First-principles data

IrH(PF3)3 + CH4 → IrH2(CH3)(PF3)3 (gas phase, oxidative addition)
functional: transition-state theory with Eckart tunneling on r2SCAN-D4//ωB97X-D3(BJ)
remark: the same calculation in ωB97M-V missed its lab check on rates; may be far slower at low pressure
log10 k at 100 °C (high-pressure limit, k in cm³ molecule⁻¹ s⁻¹): -20.2
log10 k at 200 °C (high-pressure limit, k in cm³ molecule⁻¹ s⁻¹): -18.8
log10 k at 300 °C (high-pressure limit, k in cm³ molecule⁻¹ s⁻¹): -17.8
log10 k at 400 °C (high-pressure limit, k in cm³ molecule⁻¹ s⁻¹): -17.1

gas-phase proton-transfer reaction InH2(CH3) + H2 → InH3 + CH4
functional: transition-state theory with Eckart tunneling on r2SCAN-D4//ωB97X-D3(BJ)
remark: the same calculation in ωB97M-V missed its lab check on rates
log10 k at 100 °C (high-pressure limit, k in cm³ molecule⁻¹ s⁻¹): -29.0
log10 k at 200 °C (high-pressure limit, k in cm³ molecule⁻¹ s⁻¹): -25.7
log10 k at 300 °C (high-pressure limit, k in cm³ molecule⁻¹ s⁻¹): -23.4
log10 k at 400 °C (high-pressure limit, k in cm³ molecule⁻¹ s⁻¹): -21.8

gas-phase proton-transfer reaction Ga(C2H5)(NH2)2 + NH3 → Ga(NH2)3 + C2H6
functional: transition-state theory with Eckart tunneling on ωB97M-V//ωB97X-D3(BJ)
remark: this method missed its lab check on rates
log10 k at 100 °C (high-pressure limit, k in cm³ molecule⁻¹ s⁻¹): -28.5
log10 k at 200 °C (high-pressure limit, k in cm³ molecule⁻¹ s⁻¹): -25.5
log10 k at 300 °C (high-pressure limit, k in cm³ molecule⁻¹ s⁻¹): -23.5
log10 k at 400 °C (high-pressure limit, k in cm³ molecule⁻¹ s⁻¹): -22.0

ligand redistribution Pt(CH2CHCH2)2(g) + Si2H6(g) → PtH(CH2CHCH2)(g) + CH2CHCH2SiH2SiH3(g)
functional: transition-state theory with Eckart tunneling on ωB97M-V//ωB97X-D3(BJ)
remark: not checked against measurements; a lower saddle may exist
log10 k at 100 °C (high-pressure limit, k in cm³ molecule⁻¹ s⁻¹): -22.1
log10 k at 200 °C (high-pressure limit, k in cm³ molecule⁻¹ s⁻¹): -20.3
log10 k at 300 °C (high-pressure limit, k in cm³ molecule⁻¹ s⁻¹): -19.2
log10 k at 400 °C (high-pressure limit, k in cm³ molecule⁻¹ s⁻¹): -18.5